Calculations on trigonal KSiBO4 [P31c, no. 159] with r2SCAN meta-GGA yield an EFG tensor eigenvalue V_zz for K of -0.67 ×10²¹ V/m², a K quadrupolar asymmetry parameter η_Q of 0.00, a magnitude of C_Q(K) of 0.980 MHz, a K NQR frequency ν_NQR (highest line) of 0.490 MHz, an EFG tensor eigenvalue V_zz for Si of 0.45 ×10²¹ V/m² and a Si quadrupolar asymmetry parameter η_Q of 0.00.
Calculations on Hf6GaAs2 [P-62m] with r2SCAN meta-GGA yield a mean ε2 over 800–2500 nm (interband only, no Drude term) of 29.
With r2SCAN+rVV10 shifted to the HSE06 gap, we obtain for orthorhombic MgCaSe2 [Cmcm, no. 63] a n (E ∥ a, λ = 589 nm) of 2.35, a refractive index along the b axis at 589 nm of 2.39 and a refractive index along the c axis at 589 nm of 2.45.
Calculations on cubic MgY3O [Pm-3m, no. 221] with r2SCAN meta-GGA yield an optical reflectivity R at 450 nm of 52 %, an optical reflectivity R at 550 nm of 55 %, an optical reflectivity R at 633 nm of 46 % and an optical reflectivity R at 650 nm of 46 %.
With r2SCAN+U, we obtain for orthorhombic FeCsF4 [Pmma, no. 51] a total magnetic moment per atom of 0.00 Bohr magnetons per atom.
With r2SCAN meta-GGA, we obtain for cubic Be13La [Fm-3c, no. 226] a bulk modulus B_0 of 108 GPa.
Calculations on SrMg6Ga2 [P4/mmm] with r2SCAN meta-GGA yield an imaginary part of the dielectric constant due to interband transitions at 0.5 eV of 77, an imaginary part of the dielectric constant due to interband transitions at 0.75 eV of 51, an imaginary part of the dielectric constant due to interband transitions at 1 eV of 34, an imaginary part of the dielectric constant due to interband transitions at 1.25 eV of 37, an imaginary part of the dielectric constant due to interband transitions at 1.5 eV of 34 and an imaginary part of the dielectric constant due to interband transitions at 2 eV of 23.
With r2SCAN+rVV10, we obtain for tetragonal Bi2Ba7SbO2 [I4/mmm, no. 139] a modulus of rigidity of 19.7 GPa, a modulus of elasticity in tension of 50.4 GPa, a Poisson's ratio (μ) of 0.28, a mass per unit volume of 6.15 g/cc, a bulk modulus of 38.0 GPa and a universal anisotropy of 0.18.
Calculations on trigonal In4Li5 [P-3m1, no. 164] with r2SCAN meta-GGA yield a nearest-neighbour Li–In distance of 2.86 angstrom and a NN Li–Li separation of 2.88 angstrom.
Calculations on beta-Zr [Im-3m] with r2SCAN meta-GGA yield a L* of 74, a CIE a* of 9, a CIE 1976 b* coordinate of 4 and a C*_ab of 10.
With r2SCAN meta-GGA, we obtain for monoclinic Sc2YCaSe4 [P2/m, no. 10] a L* of 55, a CIE a* of 23, a CIE 1976 b* coordinate of 39 and a C*_ab of 46.
Calculations on orthorhombic In5Ag2Ca [Immm, no. 71] with r2SCAN meta-GGA yield an intraband plasma frequency of 5.20 eV, a Fermi-surface rms average of v_F of 8.99 ×10⁵ m/s, a product of electrical resistivity ρ and carrier mean free path λ of 17.1 ×10⁻¹⁶ Ω m², a smallest principal plasma frequency of 4.60 eV, a maximum Drude plasma frequency of 5.93 eV and a best-axis ρλ of 13.3 ×10⁻¹⁶ Ω m².
Calculations on monoclinic C12H8Cl2N4Pd [P21/c, no. 14] with r2SCAN+rVV10 yield an energy above the hull (EAH) of 314 meV atom⁻¹, a cohesive energy of 5.09 eV/atom and a mass per unit volume of 1.88 g/cc.
Calculations on triclinic C8H8N8O7 [P-1, no. 2] with HSE06 hybrid DFT yield a calculated direct band gap of 3.02 eV and a calculated electronic band gap E_g with SOC included of 3.02 eV.
Calculations on orthorhombic Mg3Rb2SiAs4 [C222, no. 21] with r2SCAN+rVV10 yield a modulus of rigidity of 18.2 GPa, a modulus of elasticity in tension of 44.9 GPa, a Poisson's ratio (μ) of 0.23, a mass per unit volume of 3.58 g/cc, a bulk modulus of 26.4 GPa and a universal anisotropy of 1.1.
With r2SCAN meta-GGA, we obtain for monoclinic Nd2Te4O11 [C2/c, no. 15] an average net Bader charge per Nd atom of 2.32 e, an average net Bader charge per Te atom of 2.35 e and an average net Bader charge per O atom of -1.27 e.
With r2SCAN+rVV10, we obtain for monoclinic Ge2SiF8 [C2/m, no. 12] a 2p orbital population per F atom (occupied states) of 5.6 and a normalized first moment of the occupied F 2p projected density of states about the VBM of -3.80 eV.
Calculations on monoclinic PuTh3Ce2P6 [C2/m, no. 12] with r2SCAN meta-GGA yield a nearest-neighbour Th–P distance of 2.92 angstrom, a nearest-neighbour Pu–P distance of 2.93 angstrom and a nearest-neighbour Ce–P distance of 2.95 angstrom.
With r2SCAN meta-GGA, we obtain for orthorhombic Ni2Y2Si3 [Cmcm, no. 63] a L* of 76, a CIE a* of -2, a CIE 1976 b* coordinate of 5 and a C*_ab of 6.
Calculations on triclinic Tl2GeF7 [P1, no. 1] with r2SCAN meta-GGA yield an enthalpy of formation of -2.35 eV/atom.
Calculations on tetragonal Au2Pd [I4/mmm, no. 139] with r2SCAN meta-GGA yield a calculated electronic band gap E_g with SOC included of 0.00 eV.
With HSE06 hybrid DFT, we obtain for Cs2AgSbI6 [Fm-3m] a calculated direct band gap of 2.01 eV, a calculated electronic band gap E_g with SOC included of 0.77 eV and a calculated lowest direct bandgap including spin-orbit interaction of 1.84 eV.
With r2SCAN meta-GGA, we obtain for orthorhombic CuPdCaSr [Amm2, no. 38] a volume of 25.6 Å3/atom.
Calculations on tetragonal Ga2PdNiCa [I-4m2, no. 119] with r2SCAN meta-GGA yield an enthalpy of formation of -0.58 eV/atom.
Calculations on trigonal CdRa3Ge2O8 [P-3m1, no. 164] with r2SCAN meta-GGA yield a 2p orbital population per O atom (occupied states) of 5.2 and a normalized first moment of the occupied O 2p projected density of states about the VBM of -1.45 eV.
Calculations on orthorhombic AgLaCaSi3 [Fmmm, no. 69] with r2SCAN meta-GGA yield a real part of the relative permittivity at 633 nm of 10 and an imaginary part of the dielectric function at 633 nm of 12.
With r2SCAN meta-GGA, we obtain for LaBO3 [Ama2] an electron effective mass for density of states calculations of 1.2 m_e, an effective density of states at the conduction band edge at 300 K of 3.3e+19 cm^-3, an energy of the next conduction band above the lowest one of 0.16 eV, a hole effective mass m_h* of 1.2 m_e, a m_dh* of 2.0 m_e and a 300 K effective density of valence-band states N_V of 7.1e+19 cm^-3.
Calculations on monoclinic WAs2 [C2/m, no. 12] with r2SCAN meta-GGA yield a real part of the relative permittivity at 633 nm of 16 and an imaginary part of the dielectric function at 633 nm of 16.
With r2SCAN meta-GGA, we obtain for tetragonal InMg2Ca3 [P4/mmm, no. 123] an average Bader volume of Ca of 17.3 Å3, an average Bader volume of Mg of 41.5 Å3 and an average Bader volume of In of 46.0 Å3.
With r2SCAN meta-GGA, we obtain for 6H-Ir2CaBa3O9 [C2/c, no. 15] an average net Bader charge per Ba atom of 1.62 e, an average net Bader charge per Ca atom of 1.56 e, an average net Bader charge per Ir atom of 1.93 e and an average net Bader charge per O atom of -1.14 e.
With r2SCAN shifted to the HSE06 gap, we obtain for Rb4PaF10 [C2/m] a photon energy hν at the 1 per micron onset of direct absorption of 4.58 eV, a calculated absorption onset relative to the band gap of 0.67 eV, a photon energy hν at the 10 per micron onset of direct absorption of 5.08 eV, an α at 589 nm (direct transitions only) of 0.00 per μm and a η_max of an ideal 0.5 μm thick solar cell (direct transitions only) of 0.0 %.
With r2SCAN meta-GGA, we obtain for monoclinic Ca3Si2As4 [C2/c, no. 15] an elastic modulus c46 of -3.3 GPa.